Simulation summary

* the reaction SiH4* → SiH3* + H* on Si-terminated TaSi2(10-12) precovered with 11.8 Si per nm², 1.53 nm² cell: optB88-vdW//rev-vdW-DF2 (remark: not checked against measurements) surface reaction energy ΔE, each adsorbate in its own cell -1.07 eV
* otherwise clean Si0.5Ge0.5(001)-2×1, strained to the lattice of Si (−2.0%), reaction SiH2CH3* → SiH2* + CH3* (decomposition of an adsorbed fragment; the group's CH3 moves to a surface Si atom that is two bonds from its site, and its Si atom bonds to a surface Ge atom that is two bonds from its site) at the two atoms of one dimer (Si-SiH2CH3 and Si-H), 2.36 nm² cell: HSE06-D3(BJ)//r2SCAN+rVV10 (remark: not checked against measurements; a state with two lone dangling bonds may have a lower, spin-polarized form; one random arrangement of the alloy; the reference surface relaxed to a lower form) reaction energy ΔE 0.02 eV
* β-Si3N4(0001) surface with 6.0 NH2 and 6.0 NH groups per nm², etch step (*N)2(*NH)Si(NH2) + HF(g) + NH3(g) → (*N)(*NH)SiF(NH2) + *NH + NH3(g) (HF breaking the Si-N back bond (to *N), with NH3 as the proton's relay), 1.50 nm² supercell: r2SCAN+rVV10 (remark: not checked against measurements) ΔE (separated reactants → separated products) 0.55 eV, ΔE_rxn (separated reactants → separated products, most favourable site found) -0.41 eV, energy of the adsorbed product state with respect to the separated reactants 0.24 eV
* borophosphosilicate glass with three B and two P to 14 Si (modelled as Si28B6P4O75), reaction B-O + CH3OH → B-OCH3 + H-O of one molecule with one B-O bond, at one 1.36 Å bond picked as typical, with the attacked B bonded to 3 O, and the leaving O to 1 B and 1 Si at an angle of 124° to the bond: r2SCAN+rVV10 (remark: this method missed its lab check on reaction energies; the glass is a bond-switching model) energy of the product minus that of the free molecule plus the empty glass -0.07 eV
* reaction Rh(cod)(Cp)* + H* → Rh(cod)* + CpH* on Rh(100), cod: 1,5-cyclooctadiene: r2SCAN+rVV10//rev-vdW-DF2 (remark: this method puts whole depositions too far uphill) surface reaction energy ΔE, each adsorbate in its own cell -1.89 eV
* reaction Ni(dmap)2* → Ni(CH3N(CH3)CH2C(CH3)O)(dmap)* + H* on Al-terminated Ni2Al3(10-11), dmap: 1-dimethylamino-2-propoxide: r2SCAN+rVV10//rev-vdW-DF2 (remark: this method puts whole depositions too far uphill; a bond is so stretched that an adsorbate may be little more than its pieces) surface reaction energy ΔE, each adsorbate in its own cell 0.25 eV
* the reaction Zn(C2H5)2F* → Zn(C2H5)2* + F* on W(110): optB88-vdW//rev-vdW-DF2 (remark: this method puts whole depositions too far uphill; an adsorbate has partly split) surface reaction energy ΔE, each adsorbate in its own cell -0.18 eV
* reaction chain-C6* → CCCCC* + C* on Al/Co-terminated CoAl(110), chain-C6: a chain of bare carbon atoms: optB88-vdW//rev-vdW-DF2 (remark: not checked against measurements) surface reaction energy ΔE, each adsorbate in its own cell -0.01 eV
* CH2NH2* dissociation into CH2* and NH2* on Pt(111): rev-vdW-DF2 (remark: not checked against measurements) surface reaction energy ΔE, each adsorbate in its own cell 0.57 eV
* formation of CH3CC* and H* from CH3CCH* on the Al/Ni-terminated NiAl(110) slab with Al(CH3) preadsorbed at a surface density of 5.3 nm⁻², supercell area of 0.94 nm²: RPBE//rev-vdW-DF2 (remark: not checked against measurements) surface reaction energy ΔE, each adsorbate in its own cell 0.33 eV
* reaction AlClI* → AlI* + Cl* on Al-terminated D023-ZrAl3(110): rev-vdW-DF2 (remark: this method puts whole depositions too far uphill) surface reaction energy ΔE, each adsorbate in its own cell 0.13 eV
* reaction Al(iPr-amd)(C2H5)* → Al(iPr-amd)* + C2H5* on Al/Cu-terminated η2-CuAl(001) (axes b < c < a), iPr-amd: N,N'-diisopropylacetamidinate: rev-vdW-DF2 (remark: this method puts whole depositions too far uphill) surface reaction energy ΔE, each adsorbate in its own cell 0.62 eV